Task: estimate the DFT-r2SCAN result for monoclinic SrMg₃SnN₄ (space group Cm).
Answer: density 4.38 g/cm³, energy above competing phases 34 meV/atom and cohesive energy 4.00 eV/atom

Task: estimate the r²SCAN+rVV10 result for cubic ordered In₀.₇₅Ga₀.₂₅Bi (space group P4̄3m).
Answer: density 8.01 g/cm³, energy above competing phases 85 meV/atom, cohesive energy 2.57 eV/atom and states at Fermi level 0.56 per eV per atom

Q: What does r²SCAN+rVV10 give for hexagonal Tc₂N (space group P6₃/mmc)?
A: The density is 10.50 g/cm³, the energy above competing phases is -40 meV/atom, the cohesive energy is 6.29 eV/atom and the states at Fermi level is 0.46 per eV per atom.

Q: What does DFT-r2SCAN give for orthorhombic Cu₅As (space group Cmmm)?
A: The density is 8.85 g/cm³, the energy above competing phases is 34 meV/atom, the cohesive energy is 3.69 eV/atom and the states at Fermi level is 0.30 per eV per atom.

Task: estimate the DFT-r2SCAN result for tetragonal ZrTaN₂ (space group P4/mmm).
Answer: density 11.05 g/cm³, energy above competing phases 219 meV/atom, cohesive energy 7.22 eV/atom and states at Fermi level 0.39 per eV per atom

Task: estimate the DFT-r2SCAN result for tetragonal SrMg₄Tl₂ (space group P4₂/mnm).
Answer: density 5.36 g/cm³, energy above competing phases -4 meV/atom, cohesive energy 2.05 eV/atom and states at Fermi level 0.50 per eV per atom

Task: estimate the DFT-r2SCAN result for chalcopyrite BeSnP₂.
Answer: density 3.96 g/cm³, energy above competing phases 4 meV/atom and cohesive energy 3.75 eV/atom

Q: What does DFT-r2SCAN give for orthorhombic Zr₂B₃ (space group Cmcm)?
A: The density is 6.17 g/cm³, the energy above competing phases is 28 meV/atom, the cohesive energy is 6.92 eV/atom and the states at Fermi level is 0.34 per eV per atom.

Task: estimate the DFT-r2SCAN result for orthorhombic Pr₂InN (space group Cmcm).
Answer: density 7.25 g/cm³, energy above competing phases 47 meV/atom and states at Fermi level 0.49 per eV per atom

Task: estimate the DFT-r2SCAN result for orthorhombic TaRhGe (space group Pnma).
Answer: density 12.95 g/cm³, energy above competing phases 31 meV/atom, cohesive energy 6.32 eV/atom and states at Fermi level 0.17 per eV per atom

Task: estimate the DFT-r2SCAN result for tetragonal MgBeSn₂P₄ (space group I4̄).
Answer: density 3.67 g/cm³, energy above competing phases 30 meV/atom and cohesive energy 3.52 eV/atom

Q: What does DFT-r2SCAN give for double perovskite Nd₂ZnIrO₆?
A: The density is 8.69 g/cm³ and the energy above competing phases is 17 meV/atom.

Q: What does r²SCAN+U give for orthorhombic BaCuV₂O₇ (space group Pnma)?
A: The density is 4.43 g/cm³ and the energy above competing phases is -3 meV/atom.

Q: What does r²SCAN+rVV10 give for tetragonal LaBi₂O₄I (space group P4/mmm)?
A: The density is 8.05 g/cm³, the energy above competing phases is -66 meV/atom and the cohesive energy is 4.88 eV/atom.

Q: What does DFT-r2SCAN give for Zr4InC2 (space group Cmcm)?
A: The density is 6.86 g/cm³, the energy above competing phases is 90 meV/atom, the cohesive energy is 6.48 eV/atom and the states at Fermi level is 0.45 per eV per atom.

Task: estimate the DFT-r2SCAN result for hexagonal TbMgIn (space group P6̄2m).
Answer: density 6.49 g/cm³, energy above competing phases -94 meV/atom and states at Fermi level 0.13 per eV per atom